First-principles data

[r2SCAN] BaSn4 (space group P6/mmm): cell volume per atom = 31.6 Å^3/atom
[PBEsol] Y4BCF (space group No. 166) (remark: the magnetic order is undecided): net magnetic moment μ = 0.00 μB per atom
[r2SCAN+rVV10] FeGa2Te4 (space group No. 82): hole effective mass in the heaviest direction = 14.93 m₀, separation ΔE between the top valence band and the next lower band at the hole band edge = 0.68 eV, minimum CB to CB+1 separation ΔE_min around the CBM = 0.39 eV, minimum splitting between the top two valence bands near the VBM = 0.38 eV
[PBEsol, for the best-conducting or the mean polarisation] RbPt2B (space group No. 123), wavelength: 633, thickness: 10: lowest plasmon energy for the most conductive or the average polarisation = 5.78 eV
[HSE06] KAlHF3 (space group No. 8): calculated smallest direct gap = 7.66 eV
[r2SCAN+U] K2LiVF6 (space group No. 225) (remark: the magnetic order is undecided): net magnetic moment μ = 0.20 μB per atom
[HSE06] Mg5Sb2Br4 (space group C2): calculated smallest direct gap = 2.11 eV
[HSE06] SrPdCl6 (space group No. 166): calculated smallest direct gap = 1.77 eV